At the r2SCAN level, migration of the F interstitial in tungsten semicarbide (W2C) in #162 (remark: not checked against measurements; reaching this path from the most stable site may cost more) shows a migration energy for three-dimensional diffusion excluding zero-point energy of 2.40 eV and an activation barrier for 3D migration including zero-point vibrational energy of 2.44 eV.

According to RPBE on rescaled r²SCAN geometries, migration of the I interstitial in iridium dioxide (IrO2) in #136 (remark: not checked against measurements; the small cell strains the interstitial, raising its energy; in at least one functional the barrier is too small to resolve; reaching this path from the most stable site may cost more) has a migration energy for three-dimensional diffusion excluding zero-point energy of 1.53 eV and a migration energy Em for three-dimensional diffusion including r2SCAN ZPE of 1.51 eV.

According to r2SCAN, migration of the Ar interstitial in ruthenium(IV) oxide (RuO2) in #136 (remark: not checked against measurements; run without spin, though r2SCAN would give the crystal moments; the small cell strains the interstitial, raising its energy; reaching this path from the most stable site may cost more) has a migration energy for three-dimensional diffusion excluding zero-point energy of 1.41 eV and an activation barrier for 3D migration including zero-point vibrational energy of 1.39 eV.

At the PBEsol on rescaled r²SCAN geometries level, migration of the P interstitial in TiAlN2 in #141 (at rest P takes a site of N and pushes that atom out) (remark: not checked against measurements; the small cell strains the interstitial, raising its energy; the small cell strains the saddle, raising its energy) shows a migration energy for three-dimensional diffusion excluding zero-point energy of 2.03 eV and a migration energy Em for three-dimensional diffusion including r2SCAN ZPE of 2.01 eV.

At the r2SCAN level, migration of the Ar interstitial in rhodium silicide (RhSi) in #62 (at rest Ar takes a site of Si and pushes that atom out) (remark: not checked against measurements; the small cell strains the interstitial, raising its energy; the small cell strains the saddle, raising its energy; a lower path may have been missed) shows a migration energy for three-dimensional diffusion excluding zero-point energy of 1.73 eV and an activation barrier for 3D migration including zero-point vibrational energy of 1.72 eV.

According to RPBE on rescaled r²SCAN geometries, migration of the Ar interstitial in tantalum mononitride (TaN) in #187 (at rest Ar takes a site of N and pushes that atom out) (remark: not checked against measurements; the small cell strains the interstitial, raising its energy; a lower, broken-up form of the interstitial isn't counted; the small cell strains the saddle, raising its energy; a lower path may have been missed; reaching this path from the most stable site may cost more) has a migration energy for three-dimensional diffusion excluding zero-point energy of 2.78 eV and a migration energy Em for three-dimensional diffusion including r2SCAN ZPE of 2.77 eV.

According to RPBE on rescaled r²SCAN geometries, migration of the He interstitial in dinickel silicide (Ni2Si) in #62 (remark: not checked against measurements; an unconverged hop may be higher) has a migration energy for three-dimensional diffusion excluding zero-point energy of 0.68 eV and a migration energy Em for three-dimensional diffusion including r2SCAN ZPE of 0.63 eV.

According to r²SCAN+rVV10 on rescaled r²SCAN geometries, migration of the F interstitial in molybdenum phosphide (MoP) in #187 (remark: not checked against measurements) has a migration energy for three-dimensional diffusion excluding zero-point energy of 2.66 eV and a migration energy Em for three-dimensional diffusion including r2SCAN ZPE of 2.63 eV.

At the r²SCAN+rVV10 on rescaled r²SCAN geometries level, migration of the F interstitial in niobium monocarbide (NbC) in #225 (at rest F takes a site of C and pushes that atom out) (remark: not checked against measurements) shows a migration energy for three-dimensional diffusion excluding zero-point energy of 2.07 eV and a migration energy Em for three-dimensional diffusion including r2SCAN ZPE of 2.09 eV.